Calculated properties

Ti3C in #167, on the lattice of Ti3O
functional: r²SCAN
frequency of the lowest Γ-point optical mode (negative values denote imaginary frequencies): -79.16 cm^-1

Hf2MoIn in P4/mmm
functional: r²SCAN
frequency of the lowest Γ-point optical mode (negative values denote imaginary frequencies): 90.92 cm^-1

NbTi2Se6 in #148
functional: r2SCAN+D3(BJ)
frequency of the lowest Γ-point optical mode (negative values denote imaginary frequencies): 91.63 cm^-1

Mg4Hg2Te3S3 in #1
functional: GGA-PBEsol
frequency of the lowest Γ-point optical mode (negative values denote imaginary frequencies): 27.29 cm^-1

La4GaPS2 in P2/m
functional: GGA-PBEsol
frequency of the lowest Γ-point optical mode (negative values denote imaginary frequencies): 78.17 cm^-1

ordered Mg0.4Zn0.6S0.8Te0.2 in #160, +0.75% biaxial strain in the (0001) plane
functional: HSE
frequency of the lowest Γ-point optical mode (negative values denote imaginary frequencies): 31.75 cm^-1

CuGa3P2Te2 in #115, on the lattice of CuIn3P2Te2
functional: PET-MAD-S 1.6 (machine-learned potential)
frequency of the lowest Γ-point optical mode (negative values denote imaginary frequencies): 59.45 cm^-1

MgCdGe2P4 in I-4
functional: r²SCAN
frequency of the lowest Γ-point optical mode (negative values denote imaginary frequencies): 82.57 cm^-1
lattice thermal conductivity (κ_xx + κ_yy + κ_zz)/3 at 300 K: 13.74 W/m·K
κ_ph(300 K) perpendicular to the c axis: 13.83 W/m·K
c-axis phonon thermal conductivity κ_ph at T = 300 K: 13.56 W/m·K
lattice thermal conductivity (κ_xx + κ_yy + κ_zz)/3 at 300 K with one isotope per element: 14.40 W/m·K